DFT results

When the (010) facet of Cd₄ZnSeTe₄ (Cm) (6.7 Å thick) is calculated with HSE06, the average nearest-neighbor distance ⟨dNN⟩ is 2.662 Å, the separation of the film's two opposite outermost atomic planes is 5.014 Å and the separation of the closest pair of atoms is 2.402 Å. We ran MACE-MPA-0+D3(BJ) (machine-learned potential) on neutral vanadium on the ruthenium site in TaVRuAl (F4̄3m) (pure-element reservoirs, 32-atom supercell) and found that its E_f is 1.06 eV. When the (001) surface of CdSe (P42/mnm) (10.8 Å film) is calculated with PET-MAD-S 1.6 (machine-learned potential), the surface energy γ is 0.39 J m-2. When the (001) facet of YVO₃ (Pnma) (5.2 Å thick) is calculated with PBEsol, the magnetic moment per atom is 0.40 μB per atom. When a neutral silicon vacancy (V(Si)) (site 2 of 4) in ordered Sn₀.₀₆₂₅Ge₀.₆₈₇₅Si₀.₂₅ (P1) (pure-element reservoirs, 32-atom supercell) is calculated with MACE-MPA-0 (machine-learned potential), the E_f is 2.21 eV. We ran r2SCAN on tin at the silicon position (Sn(Si)) (site 2 of 7) in ordered Ge₃.₅Si₃.₅C (P1) (site fraction 1/14) and found that its lattice parameter a is 3.778 Å, its lattice parameter b is 6.501 Å, its unit-cell parameter c is 12.42 Å, its mean nearest-neighbor distance dNN of the dopant site is 2.227 Å and its relative change in mean atomic volume is 2.193 %. When a (110)-cut slab of Pd₄AuCu (≈12 Å thick, Au → Li substitution at the outermost Au sites) is calculated with r2SCAN, the work function φ is 4.59 eV. When Ti substituting for Hf in Hf2Ga2Al (P4/mbm) (1 in 16) is calculated with r2SCAN, the substitutional energy is 0.27 eV.